* RaMgPH [No. 156]: HSE06 cell volume per atom 23 Å³/atom
* Sr2ScBiO6 (11-20) surface [No. 148], 8.7 Å thick layer: HSE06 average nearest-neighbor distance 2.096 Å, geometric slab thickness excluding atomic radii 7.960 Å, shortest nearest-neighbor distance 1.883 Å
* Ca2RhIr3Sn4 [No. 21]: r2SCAN DOS within ~0.4 eV of EF 0.471 states/eV per atom
* K2LiBP2 [C2/m]: r2SCAN Voigt–Reuss–Hill shear modulus 12.58 GPa, E_VRH 32.14 GPa, Poisson's ratio (Hill) 0.278, longitudinal sound velocity vl (polycrystalline) 4.791 km s⁻¹, transverse wave speed cT in a polycrystalline solid 2.658 km s⁻¹, θD from elastic constants 303.3 K
* La2FeZnC [P4/mmm], Ga substituting for Zn, 16.7% Ga: r2SCAN (remark: doubtful: the cells may be in different spin or electronic states, so their differences needn't come from the stated change) average distance from the dopant site to its 8 nearest neighbors 3.249 Å
* InAu2Sb [Pmma]: r2SCAN computed band-gap energy 0.0 eV
* KNi2Sb2P2 (100) surface [No. 71], 6.3 Å thick layer: PBEsol DOS within ~0.2 eV of EF 0.585 states/eV per atom
* LaScCu4 [No. 191], neutral Sc-on-La antisite, 24 atoms per supercell: r2SCAN average outward relaxation of the first-neighbor shell around the defect -0.065 Å, largest host-atom relaxation distance 0.110 Å
* Ta7NbN8 [No. 5], O atom occupying a N lattice site (site 4 of 4), 1 of 24 replaced: r²SCAN+D3(BJ) substitution energy E_sub -0.6 eV
* VNiSi (010) surface [No. 62], 7.0 Å thick layer: PBEsol DOS within ~0.2 eV of EF 0.818 states/eV per atom, near-EF spin polarization 20.71 %, largest local magnetic moment (spin contribution) 1.311 μ_B
* Sc4AgAuHgAl [No. 12]: PBEsol computed band-gap energy 0.0 eV
* Na2LiRh3S6 [No. 148]: HSE12s longitudinal sound velocity vl (polycrystalline) 5.436 km s⁻¹, transverse wave speed cT in a polycrystalline solid 3.039 km s⁻¹, θD from elastic constants 391.6 K
* Ti2InN, thin film exposing the (11-20) face, approximately 9 Å thick, indexed in the ordered unit cell, with Ga on the outermost In sites: r2SCAN electron work function 3.5 eV
* BaSbO3 [R-3]: SevenNet-0 (machine-learned potential) cell volume per atom 16 Å³/atom
* AlAsSe3 [No. 12]: r²SCAN+D3(BJ) computed largest gap near EF 1.060 eV, computed HOMO-LUMO energy gap ΔEHL 1.060 eV
* TaNb4CN4 [No. 107], neutral vacancy on the N sublattice (site 3 of 4), 50 atoms per supercell: r2SCAN average outward relaxation of the first-neighbor shell around the defect -0.153 Å, largest host-atom relaxation distance 0.390 Å